With r2SCAN+D3(BJ), we obtain for SrPbBi4O8 (Cm) (on the lattice of BaSrBi4O8) an average nearest-neighbour interatomic distance of 2.131 Å and a Pb-site bond length averaged over the 7 nearest neighbours of 2.679 Å.
Calculations on NpNa$_{5}$O$_{6}$ (C2/m) (under biaxial strain of +2.25% in the (100) plane, other dimensions fixed) with r²SCAN yield an average nearest-neighbour interatomic distance of 2.180 Å, a d$_{min}$(O–first shell) of 2.001 Å and a maximum first-shell O–neighbour separation r$_{max}$ of 2.051 Å.
With PBEsol, we obtain for HfMnCoPt (Pmmm) (on the lattice of VMnCoPt) an average nearest-neighbour interatomic distance of 2.562 Å and a Hf-site bond length averaged over the 12 nearest neighbours of 2.579 Å.
With HSE06, we obtain for Hg$_{2}$Cd$_{2}$S$_{3}$Se (Pm) (under biaxial strain of -2.25% in the (010) plane, other dimensions fixed) an average nearest-neighbour interatomic distance of 2.533 Å, a d$_{min}$(Cd–first shell) of 2.515 Å and a maximum first-shell Cd–neighbour separation r$_{max}$ of 2.611 Å.